Formula & Symmetry & Functional & Remark & Formation energy from the elements [eV per atom] \\
\hline
Ta$_{4}$Ni$_{5}$Ir$_{3}$ & C2/m, #12 & LDA & - & -0.3 \\
Sc$_{4}$As$_{3}$N & Pm$\bar{3}$m, #221 & PBEsol & - & -1.2 \\
CaCdZn$_{2}$Se$_{4}$ & Pmm2, #25 & LDA & doubtful: it includes the strain energy of another functional's geometry & -0.8 \\
TaNi$_{6}$Cu & P$\bar{6}$m2, #187 & PBEsol & - & -0.2 \\
Cr2Ru & Fd-3m & r2SCAN & - & 0.2 \\
BaIn$_{4}$Ge$_{2}$Si & P4/mmm, #123 & HSE06 & doubtful: it includes the strain energy of another functional's geometry & -0.1 \\
HfZrTa$_{2}$Ge$_{2}$ & I4mm, #107 & r2SCAN & - & -0.7 \\
Cs2BaCd2O4 & C2/m & PBEsol & - & -1.5 \\
ordered Ta$_{0.5}$Nb$_{0.5}$W$_{5}$ & P$\bar{1}$, #2 & PET-MAD-S 1.6 (machine-learned potential) & - & 0.0 \\
HfIr2Ga & I4/mmm & MS1 & - & -0.8 \\
W$_{4}$VN$_{5}$ & P$\bar{6}$m2, #187 & MACE-MPA-0 (machine-learned potential) & - & -0.4 \\
Rb2MnGeS4 & I-42m & r2SCAN & - & -1.1 \\